First-principles data

Crystal & Space group & Case & Theory & Remark & Highest Γ-point phonon frequency [cm-1] \\
\hline
AgLaMg$_{2}$ & F$\bar{4}$3m & - & GGA-PBEsol & without LO-TO splitting & 223 \\
BaLi$_{2}$Ni$_{3}$ & P6/mmm & - & MACE-MPA-0 (machine-learned potential) & without LO-TO splitting & 377 \\
chalcopyrite AgInS$_{2}$ & - & strained +3% in shear between [100] and [001] & r²SCAN & without LO-TO splitting & 324 \\
CuPt$_{4}$ & I4/mmm & - & HSE & without LO-TO splitting & 220 \\
Ga$_{5}$Sn & Cmmm & - & GGA-PBEsol & without LO-TO splitting & 147 \\
Ti & P6/mmm & - & r²SCAN & without LO-TO splitting & 235 \\
As$_{2}$W & C2/m & uniaxial ε_[010] = +3%, ε$_{⊥}$ = 0 & PET-OMat-S (machine-learned potential) & without LO-TO splitting & 273 \\
SZr$_{2}$ & P$\bar{3}$m1 & - & DFT-LDA & without LO-TO splitting & 385 \\